DFT results

transition-state theory on rev-vdW-DF2//r²SCAN+rVV10 (no better than guessing on published processes) gives the initial uptake of MoCl5 after the inhibitor butylphosphonic acid (100 Pa; a layer with a one-molecule gap in each cell wherever it stays) on native copper oxide, modeled as Cu2O(100) with 5.6 bridging OH groups per nm², versus amorphous SiO2 with 4.1 OH groups per nm² (P_prec = 10 Pa) (remark: this method missed its lab check on sticking probabilities; first steps on ideal surfaces, not a film's selectivity; one patch of a glass that a learned potential made; the slab has a lower form; this approach missed its lab check on selectivity; uptake on oxidised Cu is rough) a log₁₀ of the uptake selectivity ratio, oxidized Cu over SiO2, at 250 °C of -10.9, a log₁₀ of the uptake selectivity ratio, oxidized Cu over SiO2, at 400 °C of -8.4 and a log₁₀ of the uptake selectivity ratio, oxidized Cu over SiO2, at 550 °C of -6.9.